Simulation summary

rMS-RPBEl gives a (11-20)-oriented surface of Ti3AsSe3 (space group P63/m, No. 176) (9.8 Å thick film) a vacuum work function of 4.15 eV. r2SCAN+D4+SOC predicts that a (110)-oriented surface of In2SbSe (space group P4/mmm, No. 123) (8.9 Å thick film) (remark: doubtful) has a vacuum work function of 4.29 eV. BEEF-vdW predicts that a (100)-oriented surface of FeV4Ge3 (space group I4/mcm, No. 140) (9.4 Å thick film) (remark: doubtful) has a vacuum work function of 4.61 eV. r2SCAN gives the (010) surface of CaRhZn (space group Pnma) (8.7 Å film) a vacuum work function of 3.39 eV. LDA predicts that a (010)-oriented surface of Mn2B (space group Fddd, No. 70) (3.5 Å thick film) has a vacuum work function of 3.91 eV. PBEsol gives the point defect I_Te (6-fold site) in a sheet of Bi3Te4 (6.25% I doping) a vacuum work function of 4.37 eV. HSE06 predicts that the (11-20) surface of Mg2YCu2Ge2 (space group R-3m) (4.2 Å film) has a vacuum work function of 3.85 eV. EV93 predicts that the (11-20) surface of KNaTeBr6 (space group P312) (3.7 Å film) has a vacuum work function of 5.88 eV. HISS gives a sheet of Hf2VS4Te2 (space group C2/m) (1 layer) (remark: doubtful: this k-mesh is coarse for a metal) a vacuum work function of 6.20 eV. HSE06 gives a (100)-oriented surface of CuNiYSi2 (space group I-4m2, No. 119) (7.9 Å thick film) a vacuum work function of 4.17 eV. PBEsol gives a (001)-oriented surface of Al5Fe (space group Pmma, No. 51) (20.8 Å thick film) a vacuum work function of 4.34 eV. PBEsol gives the (100) surface of SrGaN (space group P4/nmm) (9.4 Å film) a vacuum work function of 2.83 eV. PBEsol predicts that a (101)-oriented surface of Al2Co3Mo (space group P4/mmm, No. 123) (5.2 Å thick film) has a vacuum work function of 4.19 eV. MS-PBEl predicts that a (110)-oriented surface of AlWTaTi (space group P4mm, No. 99) (11.5 Å thick film) has a vacuum work function of 4.71 eV. MGGAC gives a (101) film of Nb2Cu (about 8 Å thick, with Ag for the outermost Cu) a vacuum work function of 4.24 eV. HSE06 predicts that a (001)-oriented surface of Pt2LaGe (space group Pnma, No. 62) (8.8 Å thick film) has a vacuum work function of 3.24 eV. r2SCAN predicts that a (110)-oriented surface of GaCuY2 (space group P4/mmm, No. 123) (7.3 Å thick film) has a vacuum work function of 3.46 eV. HSE03+SOC predicts that a (100)-oriented surface of Hf2CN (space group P4/nmm, No. 129) (6.4 Å thick film) has a vacuum work function of 3.18 eV. LDA gives a (001)-cut slab of AlGaSc (thickness: approx. 8 Å, indexing: ordered cell, substitution: In for outermost Ga) a vacuum work function of 3.53 eV. PBEsol gives a (100)-oriented surface of AlCuNb (space group I4mm, No. 107) (8.6 Å thick film) a vacuum work function of 3.99 eV. r2SCAN gives the (0001) surface of CoPt2Al4 (space group R-3m) (20.3 Å film) (remark: doubtful) a vacuum work function of 4.27 eV. LDA predicts that a (001)-oriented surface of Ta2ZrC3 (space group I4/mmm, No. 139) (20.3 Å thick film) has a vacuum work function of 4.07 eV. HSE06 predicts that a (11-20)-oriented surface of ordered SrMg0.5Zn0.5 (space group R3m, No. 160) (4.7 Å thick film) has a vacuum work function of 2.66 eV. PBEsol predicts that a (001)-cut slab of TaZrSi (thickness: approx. 7 Å, indexing: ordered cell, substitution: Nb for outermost Zr) has a vacuum work function of 3.91 eV.